First-principles data

Within r2SCAN+U and HSE06, Na₆MnO₄ in #186 is found to have an electronic dielectric constant of 2.94, an ionic permittivity of 6.04, an index of refraction of 1.72, a Δn of 0.022, an optical reflectivity at photon energies below Eg of 0.069 and an electronic polarizability of 13.9 Å³ per formula unit.

V3C2 in R-3c was studied in r2SCAN, where its ρ (I ∥ a) at 300 K equals 87 micro-ohm cm and its c-axis resistivity at 300 K equals 31 micro-ohm cm.